Formula & Symmetry & System & Functional & E_vac − E_VBM [eV] \\
\hline
WS2 & - & sheet & GGA-PBE & 5.69 \\
skippenite (Bi2Se2Te) & R-3m & sheet, 1 layer & PBEsol+D3(BJ) & 5.73 \\